Computed values

formula	space group	system	method	remark	result
the gas-phase dissociative electron attachment e⁻ + MoF4Cl2 → MoF3Cl2⁻ + F	-	-	B2GP-PLYP-D3(BJ)//ωB97X-D3(BJ)	not checked against measurements	0 K thermochemical threshold energy -0.23 eV
alpha-gallium oxide	R-3c	Sc-for-Ga substitution	hybrid DFT (HSE06)	this charge state isn't settled	dNN(Sc–O) at q = +2 1.93 angstrom; Sc displacement from the ideal lattice site, charge state +2 0.24 angstrom; dNN(Sc–O) at q = 0 2.00 angstrom; Sc displacement from the ideal lattice site, charge state 0 0.04 angstrom
wurtzite Al0.83Sc0.17N alloyed with Ga at 16.7% of the cation sites	-	stress-free, one quasi-random Al32Sc8Ga8N48 cell	DFT (LDA)	-	lattice parameter a 3.169 angstrom; lattice parameter c 5.007 angstrom
4H-SiC	P63mc	Fe on C's site, on the 2a site with 4 Si neighbours at a mean 1.89 Å	DD-RSH-CAM	-	dNN(Fe–Si) at q = 0 2.08 angstrom; Fe displacement from the ideal lattice site, charge state 0 1.03 angstrom; dNN(Fe–C) at q = -1 2.01 angstrom; Fe displacement from the ideal lattice site, charge state -1 1.60 angstrom
tungsten trioxide	P21/c	S-for-O substitution, on the 4e site with 2 W neighbours at a mean 1.97 Å	hybrid DFT (HSE06)	this charge state isn't settled	dNN(S–O) at q = +6 1.55 angstrom; S displacement from the ideal lattice site, charge state +6 2.04 angstrom; dNN(S–W) at q = 0 2.15 angstrom; S displacement from the ideal lattice site, charge state 0 0.68 angstrom
aqueous complex formation ([Pd(H2O)4]^2+ + CH2N5^- = [Pd(CH3N5)(OH)(H2O)2]^+ + H2O)	-	ligand, in any protonation state: 5-aminotetrazolate	PBE0-D3(BJ)/SMD//B3LYP-D4 with 12 explicit outer waters	the same calculation in ωB97M-V/SMD missed its lab check; the method's mean absolute error on like measurements is 2.2 log units; a structure keeps a stray imaginary mode	binding constant expressed as log10 K at 25 °C 9.7
gas-phase dissociative electron attachment e⁻ + Me2NNH2 → NMe2 + NH2⁻	-	parent molecule: 1,1-dimethylhydrazine	CCSD(T)//ωB97X-D3(BJ)	not checked against measurements	0 K thermochemical threshold energy 1.86 eV
the gas-phase dissociative electron attachment e⁻ + ZnEt(OSiH3) → ZnEt⁻ + SiH3O	-	-	r2SCAN-D4//ωB97X-D3(BJ)	not checked against measurements	0 K thermochemical threshold energy 3.75 eV